Calculated properties

PBEsol gives AlGaB2P4 (P-42m) a ρ of 3.226 g/cm^3, a mean NN distance of 2.106 Å, a unit-cell edge length a of 4.905 Å, a unit-cell parameter c of 5.182 Å, a mean separation ⟨d⟩ between gallium and its 4 closest neighbors of 2.305 Å and a mean separation ⟨d⟩ between boron and its 4 closest neighbors of 2.041 Å.
SevenNet-0 (machine-learned potential) predicts that a (010)-oriented surface of Fe₃Co (Cmmm) (6.0 Å film) has a surface formation energy of 1.57 J m⁻².
WC gives substitutional Hf on the Zr site (Hf_Zr) in ordered Zr₀.₅Ti₀.₅Si (Pmn2₁) (under -3% of biaxial strain in the (001) plane (on the ordered crystal's own axes), 25% Hf) an electronic DOS in a window of about ±0.4 eV centered on the Fermi energy of 0.357 states/eV per atom.
PBEsol predicts that Mg substituting for Sb in a sheet of GeBiSbSe4 (1 in 4) has a substitution energy of -2.00 eV.
PBEsol predicts that ordered CaBr₁.₅Cl₀.₅ (Pm) has an effective mass of electrons of 0.71 m₀.
HSE06@PBE gives a (101̄1)-oriented surface of Rb₂O (R3̄m) (14.6 Å film) (remark: doubtful: the step to a band edge, which was taken from another method's bands, may not hold here) a CBM depth below vacuum of 1.34 eV.
PBE predicts that a (010)-oriented surface of Ga₂Al₂N₃As (Cm) (6.8 Å film) has a mean NN distance of 1.934 Å, a slab thickness between the outermost nuclei of 6.855 Å and a minimum distance between any two atoms of 1.796 Å.
MACE-MPA-0 (machine-learned potential) gives AlGaO3 (P63/mmc) an atomic volume of 10.1 Å^3/atom.
LDA gives substitutional Pb on the Al site (Pb_Al) in ordered In₀.₅GaAl₀.₅O₃ (R3) (1 in 4) a computed largest spacing between adjacent energy levels near the Fermi level of 1.295 eV and a computed energy separation between the highest filled and lowest empty states of 0.000 eV.
PBEsol predicts that a (001)-oriented surface of clinopyroxene MgGeO₃ (10.2 Å film) has a mean NN distance of 1.793 Å, a slab thickness between the outermost nuclei of 9.031 Å and a minimum distance between any two atoms of 1.698 Å.
PBEsol predicts that ordered Zr₀.₅Hf₀.₅O₂ (P2/c) has an atomic volume of 14.0 Å^3/atom.
HSE03 gives KCrP₂S₇ (C2) a maximum local spin moment of 2.812 μB.